First-principles data

According to DFT-r2SCAN, β-Cd2(OH)3Cl has a NN O–H separation of 0.96 angstrom, a NN Cd–O separation of 2.25 angstrom and a NN H–Cl separation of 2.47 angstrom.
According to r2SCAN+rVV10, Rb2U3S6 (C2/m) has a NN U–S separation of 2.76 angstrom and a NN Rb–S separation of 3.36 angstrom.
At the DFT-r2SCAN level, CaAg2InF8 (P2/m) shows a NN In–F separation of 2.13 angstrom, a NN Ag–F separation of 2.20 angstrom and a NN Ca–F separation of 2.34 angstrom.
At the DFT-r2SCAN level, CsZr2(AsO4)3 (R-3c) shows a NN As–O separation of 1.68 angstrom, a NN Zr–O separation of 2.07 angstrom and a NN Cs–O separation of 3.15 angstrom.